DFT results

We ran r²SCAN+rVV10 on SrCs3Ge2Cl9 (P-3m1, #164) and found that its heat of formation is -1.93 eV per atom.

We ran DFT (r2SCAN) on Rh2RuYB (P4/mmm, #123) and found that its heat of formation is -0.64 eV per atom.

We ran DFT (r2SCAN) on GaPtV2 (P4/mmm, #123) and found that its heat of formation is -0.52 eV per atom.

When InCu2Sc (P63/mmc, #194) is calculated with DFT (r2SCAN), the heat of formation is -0.29 eV per atom.

We ran DFT (r2SCAN) on In7Ir3 (Im-3m, #229) and found that its heat of formation is -0.26 eV per atom.

We ran DFT (r2SCAN) on BiPt2Te (P-6m2, #187) and found that its heat of formation is -0.24 eV per atom.

We ran DFT (r2SCAN) on CuNi9Si2 (P4/mmm, #123) and found that its heat of formation is -0.26 eV per atom.

When CuFe3P4O16 (Pm, #6) is calculated with r²SCAN+U, the heat of formation is -2.04 eV per atom.

We ran r²SCAN+rVV10 on FrKTe4 (P4/mmm) and found that its heat of formation is -0.67 eV per atom.

When SCl2 (P212121, #19) is calculated with r²SCAN+rVV10, the heat of formation is -0.25 eV per atom.

We ran r²SCAN+rVV10 on C19H12F4I2O2S (P-1, #2) and found that its heat of formation is -0.22 eV per atom.

We ran r²SCAN+rVV10 on AuSn4P2 (C2/m) and found that its heat of formation is -0.02 eV per atom.